DFT results

Crystal, Case, Theory, Remark, Result
gas-phase reaction SiCl3(NEtMe) → SiCl3 + NEtMe, -, PBE0-D3(BJ), not checked against measurements, bond dissociation enthalpy at 298 K 383.2 kJ mol⁻¹; reaction entropy at 298 K and 1 bar 190 J/(mol K)
tetragonal rutile SnO₂, "substitutional Na on the Sn site (Na_{Sn}), q = -3, defect density 1×10²⁰ cm⁻³, without phonon-carrier scattering, orientational average", HSE06 (partly with r2SCAN force constants) + T-matrix and Boltzmann transport, the same calculation in r2SCAN missed its lab check on dopants that give free carriers; the defect's scattering is probably a little low; the change in the bonds probably reaches beyond the atoms calculated, suppression of the phonon thermal conductivity at 300 K 30 %; additional thermal resistivity at 300 K 8.9 m K/kW
SiHCl₃* dissociation to SiHCl₂* + Cl* over the Ru/Si-terminated CsCl-type RuSi(110) slab, -, r2SCAN+rVV10//rev-vdW-DF2, not checked against measurements, reaction energy at infinite separation of the adsorbed species -1.02 eV
fluorinated monoclinic HfO₂(1̄11) at a coverage of 18.3 F nm⁻², "one impact of a neutral 15 eV Ar atom, incident along the normal, aimed at a point 0.1 Å from the highest Hf atom, on a line that passes 0.54 Å from F 1.8 Å above the top and 0.10 Å from Hf at the top, slab at 0 K, depths below the host's highest atom, negative above it", r2SCAN molecular dynamics, "the total energy wasn't well conserved; one trajectory, not a mean", potential energy change ΔV at 64.2 fs along the trajectory 7.26 eV; potential energy change ΔV at 92.9 fs along the trajectory 7.78 eV; potential energy change ΔV at 119.9 fs along the trajectory 7.90 eV; potential energy change ΔV at 140.9 fs along the trajectory 8.08 eV; potential energy change ΔV at 182.9 fs along the trajectory 6.79 eV; potential energy change ΔV at 203.9 fs along the trajectory 5.92 eV
the aqueous equilibrium [In(C2H3O2)(H2O)5]²⁺ + C2H3O2⁻ ⇌ [In(C2H3O2)2(H2O)4]⁺ + H2O, "ligand, in any protonation state: acetate", LC-ωPBE-D3(BJ)/SMD//B3LYP-D4 with no outer waters, the same calculation in ωB97M-V/SMD missed its lab check; the method's mean absolute error on like measurements is 8.8 log units, log K for binding at 25 °C 9.9
clean CoSi₂(111) terminated by a Si-Co-Si trilayer, "reaction MoO2Cl2 → MoOCl2* + O*, supercell area of 1.10 nm²", rev-vdW-DF2//r2SCAN+rVV10, r2SCAN+rVV10 missed its lab check on barriers; a higher saddle may lie on the way; other bonds change too; the adsorbed molecule has a nearly broken bond, Ea from the adsorbed state 0.79 eV
Ga-Zn-O in the amorphous phase (Ga:Zn at. ratio 1:2), "O atom (bonded to 1 Ga and 2 Zn at 1.88 to 1.99 Å), pristine, quenched model 2", r2SCAN with semicore states, such values missed their lab check; a learned potential made the glass, oxygen-17 quadrupolar coupling C_Q 5.00 MHz
reduced-density amorphous InGaZnO₄ (ρ = 5.53 g cm⁻³), "O atom (of a hydroxyl; neighbours Zn at 1.87 Å (which has 4 O), Zn at 1.93 Å (4 O); H at 0.989 Å; 0.99 Å from the defect) at interstitial H (charge +1; as a hydroxyl; nearest metals Zn at 2.4 Å, Zn at 2.5 Å, Zn at 2.7 Å, In at 3.1 Å and Ga at 3.4 Å), broadening of 1 eV, energy axis shifted so the ZnO peak matches experiment", r2SCAN with half a core hole, not checked against measurements; a learned potential made the glass; includes a lasting rearrangement of the glass, "σ_peak (O K-edge absorption, 1st of 2 peaks) 0.65 Mb; peak absorption cross section at the oxygen K edge (2nd peak out of 2) 1.32 Mb"
tetragonal HfO₂ (P42/nmc) whose cation sites are 12.5% Al and 6.25% Ce and whose O sites are 3.12% vacant for charge compensation, "zero pressure, one Hf₂₆Al₄Ce₂O₆₂ SQS", HSE06 on r2SCAN+rVV10 geometries, "not checked against measurements; the tetragonal cell is distorted, and is tetragonal only on average", calculated Eg (counting any defect levels) 3.75 eV
bare Ru(0001), "surface Ru atom (bonded to 9 Ru, and to 2 C of the adsorbate; 0.1 Å above the adsorbate-free surface's top heavy atom; one of 2 alike) beside intact adsorbed HfCp2Me2, coverage 0.99 per nm²", RPBE ΔSCF on r2SCAN+rVV10 geometries, "its lab check passed, but had no case like this; at best metastable, as a reacted form is lower", Ru 3d5/2 XPS peak position on a Fermi-referenced binding-energy scale calibrated with one measured line 279.67 eV; ruthenium 3d5/2 core-electron binding energy shift (ΔCEBE) from the same level in the substrate -0.32 eV
gaseous RhCl(OH)⁻, "triplet, anion of: chloro(hydroxo)rhodium", B2GP-PLYP-D3(BJ)//ωB97X-D3(BJ), "the singlet is spin-contaminated, so the true gap is probably about twice this", singlet–triplet electronic energy gap (ES − ET) 0.40 eV
"lone lithium adatom on suspended monolayer 1H-MoS₂ with one Mo and three of its coordinating S atoms missing, cut from the upper surface", -, rev-vdW-DF2 on r2SCAN+rVV10 geometries, the same calculation in r2SCAN+rVV10 missed its lab check, "adsorption energy at the most stable site, relative to the isolated atom (positive = bound) 2.68 eV; energy of the transition state for crossing the sheet, with the free atom as zero -2.43 eV; energy at the global minimum site vs. adatom on the pristine sheet -0.95 eV; saddle-point energy for permeation through the sheet, relative to an adatom on the pristine sheet -0.70 eV"